B3LYP-D4/C-PCM run on aqueous-phase Zn–O bond scission by HF in the Zn(OH)(H₂O)₂–OZn(OH)(H₂O)₂ cluster model of In-, Ga-, Zn- or Sn-based oxides (IGZO, ITO, etc.), 3 additional explicit water molecules, 1 M etchant, pathway in which the metal first binds the incoming group (remark: this method missed its lab check; the metal has fewer neighbors than in many solids, so may react far more easily than its film; the metal may hold too few waters; ωB97M-V's barriers on metals are below measured ones; forms with a further bridge, which can be much lower, were left out) finished: Gibbs energy rise at 25 °C (between the two points that set ωB97M-V's barrier) = 26.3 kJ/mol
B3LYP-D4/C-PCM run on the aqueous cleavage of the Ge-Ge bond of Ge(OGeH3)2(GeH3)-GeH3 (a cluster model of germanium under its native oxide) by OH⁻, 3 further explicit waters, etchant at 1 mol/L, associative path (remark: this method missed its lab check; ωB97M-V's barriers for Ge and SiGe are far above those from measured etch rates) finished: Gibbs energy rise at 25 °C (between the two points that set ωB97M-V's barrier) = 79.3 kJ/mol